Simulation summary

beta′-MgAg(110), 7.0 Å film
functional: EAM (force field)
γ_surf: 0.7 J/m^2

Ti2GaSeS2 (space group C2), (100) surface, 7.1 Å film
functional: PBEsol
work function φ: 3.9 eV

TiTaGe2Si2 (space group F222), (110) surface, 8.4 Å film
functional: PBE
work function φ: 4.3 eV

MgAu2SiS4 (space group Pmn21), sheet, 1 layer
functional: LDA
remark: doubtful: it includes the strain energy of another functional's geometry
cleavage energy: 0.4 J/m^2

PbS, (110) film, about 8 Å thick, with Zn for the outermost Pb
functional: HSE06
calculated VBM–CBM gap: 1.3 eV

TiSiCO₆ (space group P2)
functional: B3LYP
calculated VBM–CBM gap: 5.7 eV

CsCl-type MnHg
functional: PBE
density of states within about 0.4 eV of the Fermi energy: 0.607 states/eV per atom
largest local spin magnetic moment μ_spin: 3.871 Bohr magnetons
lab value: ordered moment 3.7 μB (powder, for Mn, neutron diffraction)

ScZnAlO₄(112̄0) (space group R3m), 4.8 Å film
functional: LDA
valence band maximum below the vacuum level: 6.0 eV